First-principles data

At the AM05 level, spinel tritin tetranitride in Fd-3m (remark: doubtful) shows a hole effective mass mh* harmonically averaged over directions of 0.816 m_0.
According to PET-OMat-S (machine-learned potential), Cu incorporated on the Ru sublattice (Cu_{Ru}) in RhRu3 in P63/mmc (1 out of 18) has an energy of substitution of 0.64 eV.
At the DFT (r2SCAN) level, Ga2InBNP3 in P1 shows a transverse acoustic velocity vT in polycrystalline form of 3.782 km s⁻¹ and a θD^el of 490.4 K.
At the r2SCAN+SOC level, Ge incorporated on the Si sublattice (Ge_{Si}) in VSi2 (vanadium disilicide) in I4/mmm (1 out of 18) shows an energy of substitution of 0.64 eV.
At the HSE06+D3(BJ) level, a two-dimensional structure of NbSiSe in P4/nmm (2-layer slab) shows a calculated band gap Eg of 0.00 eV.
At the rev-vdW-DF2 level, a sheet of MoTe2 in P21/m (2 layers) (remark: doubtful: the average over energy may be far from the value at the Fermi level itself, and can even change the other way) shows a density of states within about 0.2 eV of the Fermi energy of 0.252 states/eV per atom.
According to DFT (r2SCAN), the (10-10) facet of Sn2Al3CoY3 in P-62m (t_film = 18.6 Å) has a work function Φ of 3.57 eV.
At the HSE12s level, KAsSeO6 in P312 shows a calculated direct band gap of 5.576 eV.
At the DFT (LDA) level, Se substituting for Te (site 3 of 4) in GeBi4Te7 in P-3m1 (3.57% Se) shows a calculated largest energy gap near the Fermi level of 0.470 eV and a calculated energy separation between the highest filled and lowest empty states of 0.470 eV. In the lab, undoped GeBi4Te7 (P-3m1) shows a band gap of 0.21 eV (electrical resistivity).
At the DFT (r2SCAN) level, the neutral H interstitial (H_{i}) in Pt6MnY in P4/mmm (32-atom supercell, elemental reference states) (remark: doubtful: it includes the strain energy of another functional's geometry) shows a ΔEf of 0.27 eV.
At the DFT (r2SCAN) level, Sn3Ag2Ba in P6/mmm shows a density of states within about 0.4 eV of the Fermi energy of 0.373 states/eV per atom.
At the optB88-vdW level, InTiHfN in P-3m1 shows a density of states within about 0.2 eV of the Fermi energy of 0.422 states/eV per atom.
At the optB86b-vdW level, Al8CaSr3 in P3m1 shows a density of states within about 0.4 eV of the Fermi energy of 0.494 states/eV per atom.
According to DFT (r2SCAN), a neutral Ga vacancy (V_{Ga}) in AlGaNAs in P2221 (32-atom simulation cell) has a largest displacement of a host atom of 0.583 Å.
According to DFT-PBEsol, the (11-20) facet of CuMgAs in P3m1 (t_film = 4.1 Å) has an EA of 4.09 eV.
According to DFT (r2SCAN), a neutral Ni vacancy (V_{Ni}) (next to 8 Ni, 2 Ta and 2 Zn) in ZnNi6Ta in P4/mmm (32-atom simulation cell) has a density of states within about 0.4 eV of the Fermi energy of 0.749 states/eV per atom.
According to DFT-PBEsol, neutral antisite Sn on the Ca sublattice (Sn_{Ca}) (8-fold site) in SnCa2S4 in Ama2 (28-atom supercell, elemental reference states) has a ΔEf of 3.63 eV.
At the hybrid DFT (HSE06) level, Zr2MnIn2S6 in C2/m (remark: not the ground state) shows a cell volume per atom of 24.4 A^3/atom.
At the DFT (r2SCAN) level, a (11-20) slab of Hf4Sb2AsP (roughly 8 Å in thickness, outermost P sites occupied by N) shows a work function Φ of 3.89 eV.
At the DFT-PBEsol level, a (11-20) slab of Sm2CN2O2 (roughly 10 Å in thickness, outermost Sm sites occupied by Y) shows a work function Φ of 4.00 eV.
At the DFT (r2SCAN) level, Ca incorporated on the Mg sublattice (Ca_{Mg}) (next to 1 Bi, 1 In and 10 Mg) in BiInMg14 in P-6m2 (1 out of 42) shows a density of states within about 0.4 eV of the Fermi energy of 0.394 states/eV per atom.
At the MACE-MPA-0 (machine-learned potential) level, a neutral C vacancy (V_{C}) in GaHf4C2Se in P-6m2 (32-atom supercell, elemental reference states) shows a ΔEf of 2.97 eV.
At the DFT-PBEsol level, a neutral Te vacancy in CdHgTe2 in P3121 (36-atom cell, from the pure elements) shows a ΔEf of 1.10 eV.
According to r2SCAN+SOC, a neutral Te vacancy in Nb2Se3Te in P-6m2 (36-atom cell) has a density of states within about 0.4 eV of the Fermi energy of 0.664 states/eV per atom.
According to hybrid DFT (HSE06), InGaSe3 in Cc has a calculated band gap Eg of 1.78 eV.
At the r2SCAN+SOC level, the (11-20) facet of NbTaTi2C3 in R3m (t_film = 6.2 Å) shows a density of states within about 0.2 eV of the Fermi energy of 0.574 states/eV per atom.
According to r2SCAN+rVV10, Pb incorporated on the Al sublattice (Pb_{Al}) in Heusler AlCo2Ti in Fm-3m (1 out of 8) has an energy of substitution of 2.35 eV.
At the optB88-vdW level, Pd2PTe3 in P-3m1 shows a density of states within about 0.4 eV of the Fermi energy of 0.460 states/eV per atom.
According to DFT (r2SCAN), Pb incorporated on the Sn sublattice (Pb_{Sn}) (site 1 of 3) in Sn4AgIr3Ba2 in C222 (1 out of 12) has a density of states within about 0.4 eV of the Fermi energy of 0.651 states/eV per atom.
At the SevenNet-l3i5 (machine-learned potential) level, Ti2Al2BaO8 in P-3 shows a cell volume per atom of 16.9 A^3/atom.
At the DFT (r2SCAN) level, the (001) surface of NbVMo3 in Cmcm (6.6 Å film) shows a specific surface energy of 2.94 J/m2.
According to DFT-PBEsol, the (110) surface of AuCu2Zn in Pmmm (17.4 Å film) has a specific surface energy of 1.24 J/m2.